{"compound": "Pd5Ba2Ge4", "space_group": "#64", "system": "r²SCAN geometry, c < a < b setting", "method": "HSE", "ballistic conductance per area (across the (001) plane) [×10¹⁵ S/m²]": 0.311, "ballistic conductance per area (across the (100) plane) [×10¹⁵ S/m²]": 0.246, "ballistic conductance per area (across the (010) plane) [×10¹⁵ S/m²]": 0.196, "ballistic conductance per area (across the (110) plane) [×10¹⁵ S/m²]": 0.231, "ballistic conductance per area (across the (101) plane) [×10¹⁵ S/m²]": 0.305, "ballistic conductance per area (across the (011) plane) [×10¹⁵ S/m²]": 0.295}
{"compound": "Ni2W3N", "space_group": "#213", "system": "at the r2SCAN equilibrium geometry", "method": "r2SCAN+SOC", "ballistic conductance per area (across the (001) plane) [×10¹⁵ S/m²]": 0.180, "ballistic conductance per area (across the (110) plane) [×10¹⁵ S/m²]": 0.170, "ballistic conductance per area (across the (111) plane) [×10¹⁵ S/m²]": 0.172}
{"compound": "Mg2Ir5GaB2", "space_group": "P4/mbm", "system": "r2SCAN structure", "method": "r2SCAN+SOC", "ballistic conductance per area (across the (001) plane) [×10¹⁵ S/m²]": 0.548, "ballistic conductance per area (across the (100) plane) [×10¹⁵ S/m²]": 0.296, "ballistic conductance per area (across the (110) plane) [×10¹⁵ S/m²]": 0.280, "ballistic conductance per area (across the (101) plane) [×10¹⁵ S/m²]": 0.524, "ballistic conductance per area (across the (111) plane) [×10¹⁵ S/m²]": 0.507}
{"compound": "SnNi2Li", "space_group": "#225", "system": "at the r2SCAN equilibrium geometry", "method": "LAK", "remark": "the lattice has imaginary phonons at 295 K in one or more functionals", "ballistic conductance per area (across the (001) plane) [×10¹⁵ S/m²]": 0.987, "ballistic conductance per area (across the (110) plane) [×10¹⁵ S/m²]": 1.01, "ballistic conductance per area (across the (111) plane) [×10¹⁵ S/m²]": 1.05}
{"compound": "GaNiY", "space_group": "#62", "system": "after r2SCAN structural relaxation, unit cell with b < a < c", "method": "r2SCAN+SOC", "ballistic conductance per area (across the (111) plane) [×10¹⁵ S/m²]": 0.501}
{"compound": "Rh", "space_group": "#225", "system": "at the r2SCAN equilibrium geometry", "method": "GGA-PBEsol", "ballistic conductance per area (across the (001) plane) [×10¹⁵ S/m²]": 2.36, "ballistic conductance per area (across the (110) plane) [×10¹⁵ S/m²]": 2.30, "ballistic conductance per area (across the (111) plane) [×10¹⁵ S/m²]": 2.20}
{"compound": "Zn3La2Ge6", "space_group": "#63", "system": "r²SCAN geometry, c < a < b setting", "method": "r²SCAN", "ballistic conductance per area (across the (111) plane) [×10¹⁵ S/m²]": 0.212}
{"compound": "Ni3Mg2Si", "space_group": "#166", "system": "at the r2SCAN equilibrium geometry", "method": "HSE", "ballistic conductance per area (across the (0001) plane) [×10¹⁵ S/m²]": 0.687, "ballistic conductance per area (across the (10-10) plane) [×10¹⁵ S/m²]": 0.335, "ballistic conductance per area (across the (11-20) plane) [×10¹⁵ S/m²]": 0.334, "ballistic conductance per area (across the (10-11) plane) [×10¹⁵ S/m²]": 0.356}
{"compound": "ZnPtSc", "space_group": "#63", "system": "r²SCAN geometry, a < c < b setting", "method": "r²SCAN", "ballistic conductance per area (across the (111) plane) [×10¹⁵ S/m²]": 0.611}
{"compound": "fluorite-type CoSi2", "space_group": "Fm-3m", "system": "r2SCAN structure", "method": "r²SCAN", "ballistic conductance per area (across the (001) plane) [×10¹⁵ S/m²]": 0.790, "ballistic conductance per area (across the (110) plane) [×10¹⁵ S/m²]": 0.799, "ballistic conductance per area (across the (111) plane) [×10¹⁵ S/m²]": 0.826}
{"compound": "Rh3LaB2", "space_group": "#191", "system": "at the r2SCAN equilibrium geometry", "method": "r2SCAN+SOC", "ballistic conductance per area (across the (0001) plane) [×10¹⁵ S/m²]": 1.07, "ballistic conductance per area (across the (10-10) plane) [×10¹⁵ S/m²]": 0.420, "ballistic conductance per area (across the (11-20) plane) [×10¹⁵ S/m²]": 0.424, "ballistic conductance per area (across the (10-11) plane) [×10¹⁵ S/m²]": 0.932}
{"compound": "Ni2GeP", "space_group": "#57", "system": "r2SCAN-optimized geometry, lattice parameters a > b > c", "method": "r²SCAN", "ballistic conductance per area (across the (001) plane) [×10¹⁵ S/m²]": 0.802, "ballistic conductance per area (across the (100) plane) [×10¹⁵ S/m²]": 0.641, "ballistic conductance per area (across the (010) plane) [×10¹⁵ S/m²]": 0.788, "ballistic conductance per area (across the (110) plane) [×10¹⁵ S/m²]": 0.737, "ballistic conductance per area (across the (101) plane) [×10¹⁵ S/m²]": 0.718, "ballistic conductance per area (across the (011) plane) [×10¹⁵ S/m²]": 0.736}
{"compound": "epsilon-Ti2N", "system": "at the r2SCAN equilibrium geometry", "method": "GGA-PBEsol", "ballistic conductance per area (across the (001) plane) [×10¹⁵ S/m²]": 0.812, "ballistic conductance per area (across the (100) plane) [×10¹⁵ S/m²]": 0.447, "ballistic conductance per area (across the (110) plane) [×10¹⁵ S/m²]": 0.443, "ballistic conductance per area (across the (101) plane) [×10¹⁵ S/m²]": 0.737, "ballistic conductance per area (across the (111) plane) [×10¹⁵ S/m²]": 0.691}
{"compound": "Co2YB2", "space_group": "#139", "system": "at the r2SCAN equilibrium geometry", "method": "r2SCAN+SOC", "ballistic conductance per area (across the (001) plane) [×10¹⁵ S/m²]": 0.665, "ballistic conductance per area (across the (100) plane) [×10¹⁵ S/m²]": 0.428, "ballistic conductance per area (across the (110) plane) [×10¹⁵ S/m²]": 0.476, "ballistic conductance per area (across the (101) plane) [×10¹⁵ S/m²]": 0.478, "ballistic conductance per area (across the (111) plane) [×10¹⁵ S/m²]": 0.484}
{"compound": "Al3Ni5", "space_group": "#65", "system": "in the setting with a < b", "method": "HSE", "remark": "not checked against measurements; this method has a lower state, which isn't used", "ballistic conductance per area (across the (111) plane) [×10¹⁵ S/m²]": 0.589, "ballistic conductance per area (mean over all planes) [×10¹⁵ S/m²]": 0.585}
{"compound": "AuLaSb2", "space_group": "#129", "system": "at the r2SCAN equilibrium geometry", "method": "r²SCAN", "remark": "without dispersion, so weakly bound layers or chains may lie too far apart", "ballistic conductance per area (across the (001) plane) [×10¹⁵ S/m²]": 0.0797, "ballistic conductance per area (across the (100) plane) [×10¹⁵ S/m²]": 0.389, "ballistic conductance per area (across the (110) plane) [×10¹⁵ S/m²]": 0.331, "ballistic conductance per area (across the (101) plane) [×10¹⁵ S/m²]": 0.361, "ballistic conductance per area (across the (111) plane) [×10¹⁵ S/m²]": 0.318}
{"compound": "CaCd2", "space_group": "P63/mmc", "system": "r2SCAN structure", "method": "GGA-PBEsol", "ballistic conductance per area (across the (0001) plane) [×10¹⁵ S/m²]": 0.419, "ballistic conductance per area (across the (10-10) plane) [×10¹⁵ S/m²]": 0.411, "ballistic conductance per area (across the (11-20) plane) [×10¹⁵ S/m²]": 0.433, "ballistic conductance per area (across the (10-11) plane) [×10¹⁵ S/m²]": 0.441}
{"compound": "Au2Ca", "space_group": "#74", "system": "crystal structure from r²SCAN, cell edges a, b, c in order of increasing length", "method": "r²SCAN", "ballistic conductance per area (across the (111) plane) [×10¹⁵ S/m²]": 0.506}
{"compound": "Al2Pt3Sr", "space_group": "#191", "method": "r²SCAN", "remark": "not checked against measurements; the lattice has imaginary phonons at 295 K in one or more functionals", "ballistic conductance per area (across the (0001) plane) [×10¹⁵ S/m²]": 0.754, "ballistic conductance per area (across the (10-10) plane) [×10¹⁵ S/m²]": 0.266, "ballistic conductance per area (across the (11-20) plane) [×10¹⁵ S/m²]": 0.281, "ballistic conductance per area (across the (10-11) plane) [×10¹⁵ S/m²]": 0.641, "ballistic conductance per area (mean over all planes) [×10¹⁵ S/m²]": 0.485}
{"compound": "TaPbS2", "space_group": "#194", "system": "at the r2SCAN equilibrium geometry", "method": "r²SCAN", "ballistic conductance per area (across the (0001) plane) [×10¹⁵ S/m²]": 0.150, "ballistic conductance per area (across the (10-10) plane) [×10¹⁵ S/m²]": 0.400, "ballistic conductance per area (across the (11-20) plane) [×10¹⁵ S/m²]": 0.381, "ballistic conductance per area (across the (10-11) plane) [×10¹⁵ S/m²]": 0.403}
{"compound": "Lu3BC3", "space_group": "#63", "system": "crystal structure from r²SCAN, cell edges a, b, c in order of increasing length", "method": "r²SCAN", "ballistic conductance per area (across the (111) plane) [×10¹⁵ S/m²]": 0.140}
{"compound": "YNiB4", "space_group": "I4/mmm", "system": "r2SCAN structure", "method": "LAK", "ballistic conductance per area (across the (001) plane) [×10¹⁵ S/m²]": 0.325, "ballistic conductance per area (across the (100) plane) [×10¹⁵ S/m²]": 0.322, "ballistic conductance per area (across the (110) plane) [×10¹⁵ S/m²]": 0.316, "ballistic conductance per area (across the (101) plane) [×10¹⁵ S/m²]": 0.338, "ballistic conductance per area (across the (111) plane) [×10¹⁵ S/m²]": 0.330}
{"compound": "YRhB4", "space_group": "Pbam", "system": "r2SCAN structure, axes c < a < b", "method": "r2SCAN+SOC", "ballistic conductance per area (across the (001) plane) [×10¹⁵ S/m²]": 0.232, "ballistic conductance per area (across the (100) plane) [×10¹⁵ S/m²]": 0.300, "ballistic conductance per area (across the (010) plane) [×10¹⁵ S/m²]": 0.323, "ballistic conductance per area (across the (110) plane) [×10¹⁵ S/m²]": 0.313, "ballistic conductance per area (across the (101) plane) [×10¹⁵ S/m²]": 0.254, "ballistic conductance per area (across the (011) plane) [×10¹⁵ S/m²]": 0.245}
{"compound": "LuRuB4", "space_group": "Pbam", "system": "r2SCAN structure, axes c < a < b", "method": "r²SCAN", "ballistic conductance per area (across the (111) plane) [×10¹⁵ S/m²]": 0.247}